VCu2Al [Fm-3m] by rSCAN => magnetic moment 0.53 μB per atom
Li2Tl2STe3 [C2], -0.5% isotropic strain within the (001) plane by PBEsol => min. optical phonon freq. at Γ (imag. as negative) 35.02 cm^-1
Ba5Se4Te [I4/m] by HSE06 => K0 36 GPa
Ag2Al [Cm] by r²SCAN+D4 => average DOS within approximately ±0.2 eV of the Fermi level 0.264 states/eV per atom
cadmoselite (cadmium selenide), +1% isotropic strain within the (10-10) plane by r2SCAN => theoretical Eg 1.02 eV; vs experimental value: unstrained CdSe (P63mc): band gap 1.8 eV (0 K)
Ge2SSe2Te [P3m1] by r²SCAN+rVV10 => formation energy from the elements -0.12 eV/atom
chalcopyrite copper aluminum disulfide, uniaxial strain ∥ [001]: +2% by r²SCAN+D3(BJ) => theoretical minimum direct band gap 2.372 eV; vs experimental value: unstrained CuAlS2 (I-42d): band gap 3.6 eV (direct)
La2Ni3Ge [P-6m2] by LDA => average DOS within approximately ±0.2 eV of the Fermi level 0.641 states/eV per atom